DFT results

Calculations on [SiO2(OH)2]2- + C6H6O2 = [SiO(C6H4O2)(OH)2]2- + H2O (aqueous) (ligand, in any protonation state: catecholate) with r2SCAN-D4/SMD//B3LYP-D4 with no outer waters (remark: not checked against measurements, and ωB97M-V/SMD's mean absolute error on binding constants is 8.1 log units) yield a log_10 K (25 °C) of 9.3.
With ωB97M-V/SMD//B3LYP-D4 with 12 explicit outer waters plus a DLPNO-CCSD(T) correction found without them, we obtain for [SiO2(OH)2]2- + C2H4O2 = [SiO2(C2H3O2)(OH)]2- + H2O (aqueous) (ligand, in any protonation state: acetate) (remark: not checked against measurements, and ωB97M-V/SMD's mean absolute error on binding constants is 1.8 log units) a log_10 K (25 °C) of -0.2.
With ωB97M-V/SMD//B3LYP-D4 with no outer waters, we obtain for the aqueous ligand substitution [Si(C2H3O2)(OH)3] + C2H4O2 → [Si(C2H3O2)2(OH)2] + H2O (ligand, in any protonation state: acetate) (remark: not checked against measurements, and ωB97M-V/SMD's mean absolute error on binding constants is 8.1 log units) a log_10 K (25 °C) of -4.8 and a ΔrG⦵(25 °C) of 27.5 kJ/mol.
Calculations on the aqueous equilibrium [MoO3(OH)]⁻ + C6H6O2 ⇌ [MoO2(C6H4O2)(OH)(H2O)]⁻ (ligand, in any protonation state: catecholate) with PBE0-D3(BJ)/SMD//B3LYP-D4 with no outer waters (remark: not checked against measurements, and ωB97M-V/SMD's mean absolute error on binding constants is 8.1 log units) yield a log_10 K (25 °C) of -1.0.
With DLPNO-CCSD(T)/CBS//B3LYP-D4 plus ωB97M-V/SMD solvation with no outer waters, we obtain for the aqueous ligand substitution [VO(OH)3] + H4SiO4 → [VO(H3SiO4)(OH)2] + H2O (ligand, in any protonation state: silicate) (remark: not checked against measurements, and ωB97M-V/SMD's mean absolute error on binding constants is 8.1 log units; a large T1 diagnostic) a log_10 K (25 °C) of 1.1.
Calculations on the aqueous equilibrium [Sn(OH)4(H2O)2] + C2H2O4 ⇌ [Sn(C2O4)(OH)2(H2O)2] + 2 H2O (ligand, in any protonation state: oxalate) with r2SCAN-D4/SMD//B3LYP-D4 with no outer waters (remark: not checked against measurements, and ωB97M-V/SMD's mean absolute error on binding constants is 8.1 log units) yield a log_10 K (25 °C) of 10.4.
With ωB97M-V/SMD//B3LYP-D4 with 12 explicit outer waters, we obtain for the aqueous ligand substitution [Ge(H2PO4)(OH)3(H2O)] + H3PO4 → [Ge(H2PO4)2(OH)2(H2O)] + H2O (ligand, in any protonation state: phosphate) (remark: not checked against measurements, and ωB97M-V/SMD's mean absolute error on binding constants is 1.8 log units; a species may have a lower form) a log_10 K (25 °C) of 1.8 and a ΔrG⦵(25 °C) of -10.2 kJ/mol.
Calculations on the aqueous equilibrium [Hf(C2H5NO2)(OH)4(H2O)] + C2H5NO2 ⇌ [Hf(C2H4NO2)2(OH)2(H2O)] + 2 H2O (ligand, in any protonation state: glycinate) with ωB97M-V/C-PCM//B3LYP-D4 with no outer waters (remark: not checked against measurements, and ωB97M-V/SMD's mean absolute error on binding constants is 8.1 log units) yield a log_10 K (25 °C) of 9.8.
Calculations on the aqueous equilibrium [B(OH)4]⁻ + C4H6O6 ⇌ [B(C4H4O6)(OH)2]⁻ + 2 H2O (ligand, in any protonation state: L-tartrate) with ωB97M-V/SMD//B3LYP-D4 with no outer waters (remark: not checked against measurements, and ωB97M-V/SMD's mean absolute error on binding constants is 8.1 log units) yield a log_10 K (25 °C) of 10.8 and a ΔrG⦵(25 °C) of -61.4 kJ/mol.
With ωB97M-V/SMD//B3LYP-D4 with no outer waters, we obtain for the 1:1 reaction of aqueous [MoO4]²⁻ with dissolved C2H4O2 yielding [MoO3(C2H3O2)(OH)]²⁻ (ligand, in any protonation state: acetate) (remark: not checked against measurements, and ωB97M-V/SMD's mean absolute error on binding constants is 8.1 log units) a log_10 K (25 °C) of -2.5 and a ΔrG⦵(25 °C) of 14.0 kJ/mol.
Calculations on the aqueous equilibrium [AsO2(OH)2]⁻ + C6H6O2 ⇌ [As(C6H4O2)(OH)4]⁻ (ligand, in any protonation state: catecholate) with LC-ωPBE-D3(BJ)/SMD//B3LYP-D4 with no outer waters (remark: not checked against measurements, and ωB97M-V/SMD's mean absolute error on binding constants is 8.1 log units) yield a log_10 K (25 °C) of -0.6.
With DLPNO-CCSD(T)/CBS//B3LYP-D4 plus ωB97M-V/SMD solvation with no outer waters, we obtain for the 1:1 reaction of aqueous [MoO2F4]²⁻ with dissolved HF yielding [MoOF5(OH)]²⁻ (remark: not checked against measurements, and ωB97M-V/SMD's mean absolute error on binding constants is 8.1 log units) a log_10 K (25 °C) of -15.8.
With ωB97M-V/C-PCM//B3LYP-D4 with no outer waters and a literature proton hydration energy, we obtain for the aqueous equilibrium [CrO3Cl]⁻ + Cl⁻ + H⁺ ⇌ [CrO2Cl2(OH)]⁻ (remark: not checked against measurements, and ωB97M-V/SMD's mean absolute error on binding constants is 8.1 log units) a log_10 K (25 °C) of -12.6.
With r2SCAN-D4/SMD//B3LYP-D4 with 12 explicit outer waters, we obtain for the 1:1 reaction of aqueous [TiOF4]²⁻ with dissolved HF yielding [TiF5(OH)]²⁻ (remark: not checked against measurements, and ωB97M-V/SMD's mean absolute error on binding constants is 1.8 log units) a log_10 K (25 °C) of 5.8.
With ωB97M-V/SMD//B3LYP-D4 with no outer waters, we obtain for the aqueous equilibrium [SiO(OH)3]⁻ + C2H6O2 ⇌ [SiO(C2H5O2)(OH)2]⁻ + H2O (ligand, in any protonation state: ethylene glycol) (remark: not checked against measurements, and ωB97M-V/SMD's mean absolute error on binding constants is 8.1 log units) a log_10 K (25 °C) of 0.0 and a ΔrG⦵(25 °C) of 0.1 kJ/mol.
Calculations on aqueous complex formation ([Hf(OH)2(H2O)6]^2+ + H2O2 = [Hf(HO2)(OH)(H2O)5]^2+ + 2 H2O) (ligand, in any protonation state: peroxide) with PBE0-D3(BJ)/SMD//B3LYP-D4 with no outer waters (remark: not checked against measurements, and ωB97M-V/SMD's mean absolute error on binding constants is 8.1 log units) yield a log_10 K (25 °C) of 4.7.